First-principles data

Sc3RhIn2AlGe2 in Amm2; DFT (r2SCAN); imaginary part of the interband dielectric function at 0.5 eV 16; imaginary part of the interband dielectric function at 0.75 eV 12; imaginary part of the interband dielectric function at 1 eV 18; imaginary part of the interband dielectric function at 1.25 eV 21; imaginary part of the interband dielectric function at 1.5 eV 21; imaginary part of the interband dielectric function at 2 eV 19
MnZn2 in I41/amd; DFT (r2SCAN); imaginary part of the interband dielectric function at 3 eV 12; imaginary part of the interband dielectric function at 5 eV 8.7
Sr3Ag2In3 in Cmcm; DFT (r2SCAN); imaginary part of the interband dielectric function at 0.5 eV 82; imaginary part of the interband dielectric function at 0.75 eV 50; imaginary part of the interband dielectric function at 1 eV 27; imaginary part of the interband dielectric function at 1.25 eV 20; imaginary part of the interband dielectric function at 1.5 eV 19; imaginary part of the interband dielectric function at 2 eV 13
Rh5Zn6 in Immm; DFT (r2SCAN); imaginary part of the interband dielectric function at 0.5 eV 70; imaginary part of the interband dielectric function at 0.75 eV 37; imaginary part of the interband dielectric function at 1 eV 26; imaginary part of the interband dielectric function at 1.25 eV 23; imaginary part of the interband dielectric function at 1.5 eV 22; imaginary part of the interband dielectric function at 2 eV 16
CoPd6Zn in P4/mmm; DFT (r2SCAN); imaginary part of the interband dielectric function at 3 eV 11; imaginary part of the interband dielectric function at 5 eV 5.4
Ba2PdZn3Ga4 in P-4m2; DFT (r2SCAN); imaginary part of the interband dielectric function at 3 eV 9.7; imaginary part of the interband dielectric function at 5 eV 5.7
LaNiIn in P-62m; DFT (r2SCAN); imaginary part of the interband dielectric function at 0.5 eV 61; imaginary part of the interband dielectric function at 0.75 eV 32; imaginary part of the interband dielectric function at 1 eV 27; imaginary part of the interband dielectric function at 1.25 eV 30; imaginary part of the interband dielectric function at 1.5 eV 24; imaginary part of the interband dielectric function at 2 eV 19
ZnGa3Al4 in Imm2; DFT (r2SCAN); imaginary part of the interband dielectric function at 0.5 eV 158; imaginary part of the interband dielectric function at 0.75 eV 100; imaginary part of the interband dielectric function at 1 eV 105; imaginary part of the interband dielectric function at 1.25 eV 100; imaginary part of the interband dielectric function at 1.5 eV 59; imaginary part of the interband dielectric function at 2 eV 25
gamma-Ga in Cmcm; DFT (r2SCAN); imaginary part of the interband dielectric function at 3 eV 11; imaginary part of the interband dielectric function at 5 eV 2.2
Ta2Ir2Au in P4/mbm; DFT (r2SCAN); imaginary part of the interband dielectric function at 3 eV 19; imaginary part of the interband dielectric function at 5 eV 15
SrPt6Ga4 in P-6m2; DFT (r2SCAN); imaginary part of the interband dielectric function at 3 eV 12; imaginary part of the interband dielectric function at 5 eV 6.3
Ti2MnAl in P4/mmm; DFT (r2SCAN); imaginary part of the interband dielectric function at 0.5 eV 37; imaginary part of the interband dielectric function at 0.75 eV 28; imaginary part of the interband dielectric function at 1 eV 24; imaginary part of the interband dielectric function at 1.25 eV 21; imaginary part of the interband dielectric function at 1.5 eV 27; imaginary part of the interband dielectric function at 2 eV 30
Hf3Fe2Ru in P4/mmm; DFT (r2SCAN); imaginary part of the interband dielectric function at 0.5 eV 53; imaginary part of the interband dielectric function at 0.75 eV 35; imaginary part of the interband dielectric function at 1 eV 30; imaginary part of the interband dielectric function at 1.25 eV 28; imaginary part of the interband dielectric function at 1.5 eV 25; imaginary part of the interband dielectric function at 2 eV 20
SrZnSb2 in I4/mmm; r2SCAN+rVV10; imaginary part of the interband dielectric function at 3 eV 23; imaginary part of the interband dielectric function at 5 eV 9.6
YAu4Sn in P6/mmm; DFT (r2SCAN); imaginary part of the interband dielectric function at 3 eV 6.0; imaginary part of the interband dielectric function at 5 eV 7.5
CaNi2Zn9 in P6/mmm; DFT (r2SCAN); imaginary part of the interband dielectric function at 0.5 eV 69; imaginary part of the interband dielectric function at 0.75 eV 53; imaginary part of the interband dielectric function at 1 eV 41; imaginary part of the interband dielectric function at 1.25 eV 37; imaginary part of the interband dielectric function at 1.5 eV 27; imaginary part of the interband dielectric function at 2 eV 22
Nb4Rh5Ir in P-1; DFT (r2SCAN); imaginary part of the interband dielectric function at 0.5 eV 111; imaginary part of the interband dielectric function at 0.75 eV 71; imaginary part of the interband dielectric function at 1 eV 59; imaginary part of the interband dielectric function at 1.25 eV 47; imaginary part of the interband dielectric function at 1.5 eV 41; imaginary part of the interband dielectric function at 2 eV 33
Ni2IrPdSi2 in P4mm; DFT (r2SCAN); imaginary part of the interband dielectric function at 3 eV 15; imaginary part of the interband dielectric function at 5 eV 10
Mg6Pd5In in Immm; DFT (r2SCAN); imaginary part of the interband dielectric function at 3 eV 7.3; imaginary part of the interband dielectric function at 5 eV 4.0
LaMg2Ni in Cmcm; DFT (r2SCAN); imaginary part of the interband dielectric function at 3 eV 9.8; imaginary part of the interband dielectric function at 5 eV 4.1
Ca2P in I4/mmm; r2SCAN+rVV10; imaginary part of the interband dielectric function at 0.5 eV 2.6; imaginary part of the interband dielectric function at 0.75 eV 2.7; imaginary part of the interband dielectric function at 1 eV 2.7; imaginary part of the interband dielectric function at 1.25 eV 2.9; imaginary part of the interband dielectric function at 1.5 eV 4.0; imaginary part of the interband dielectric function at 2 eV 4.4
SmNi2Ge2 in I4/mmm; DFT (r2SCAN); imaginary part of the interband dielectric function at 3 eV 9.4; imaginary part of the interband dielectric function at 5 eV 11
Y2Co2B2C in C2/m; DFT (r2SCAN); imaginary part of the interband dielectric function at 3 eV 12; imaginary part of the interband dielectric function at 5 eV 7.2
Ti4CuAu in P4/mmm; DFT (r2SCAN); imaginary part of the interband dielectric function at 0.5 eV 73; imaginary part of the interband dielectric function at 0.75 eV 51; imaginary part of the interband dielectric function at 1 eV 32; imaginary part of the interband dielectric function at 1.25 eV 34; imaginary part of the interband dielectric function at 1.5 eV 33; imaginary part of the interband dielectric function at 2 eV 28
Mg2B in R3m; DFT (r2SCAN); imaginary part of the interband dielectric function at 0.5 eV 166; imaginary part of the interband dielectric function at 0.75 eV 58; imaginary part of the interband dielectric function at 1 eV 27; imaginary part of the interband dielectric function at 1.25 eV 20; imaginary part of the interband dielectric function at 1.5 eV 17; imaginary part of the interband dielectric function at 2 eV 18
Ba7Bi3O2 in I4/mmm; r2SCAN+rVV10; imaginary part of the interband dielectric function at 3 eV 9.4; imaginary part of the interband dielectric function at 5 eV 6.7
CaIrSi2 in Cmcm; DFT (r2SCAN); imaginary part of the interband dielectric function at 0.5 eV 31; imaginary part of the interband dielectric function at 0.75 eV 27; imaginary part of the interband dielectric function at 1 eV 19; imaginary part of the interband dielectric function at 1.25 eV 19; imaginary part of the interband dielectric function at 1.5 eV 17; imaginary part of the interband dielectric function at 2 eV 13
HfNb2B6 in P6/mmm; DFT (r2SCAN); imaginary part of the interband dielectric function at 0.5 eV 80; imaginary part of the interband dielectric function at 0.75 eV 37; imaginary part of the interband dielectric function at 1 eV 28; imaginary part of the interband dielectric function at 1.25 eV 23; imaginary part of the interband dielectric function at 1.5 eV 20; imaginary part of the interband dielectric function at 2 eV 13
Y3NiAl3Si2 in P-62m; DFT (r2SCAN); imaginary part of the interband dielectric function at 0.5 eV 28; imaginary part of the interband dielectric function at 0.75 eV 9.6; imaginary part of the interband dielectric function at 1 eV 15; imaginary part of the interband dielectric function at 1.25 eV 19; imaginary part of the interband dielectric function at 1.5 eV 25; imaginary part of the interband dielectric function at 2 eV 18
La3MgRh in C2/m; DFT (r2SCAN); imaginary part of the interband dielectric function at 0.5 eV 63; imaginary part of the interband dielectric function at 0.75 eV 49; imaginary part of the interband dielectric function at 1 eV 41; imaginary part of the interband dielectric function at 1.25 eV 35; imaginary part of the interband dielectric function at 1.5 eV 29; imaginary part of the interband dielectric function at 2 eV 17
Ca3Ga3Si in C2/m; DFT (r2SCAN); imaginary part of the interband dielectric function at 3 eV 15; imaginary part of the interband dielectric function at 5 eV 5.8
Zr2Ru5B2P in P4/mbm; DFT (r2SCAN); imaginary part of the interband dielectric function at 3 eV 23; imaginary part of the interband dielectric function at 5 eV 14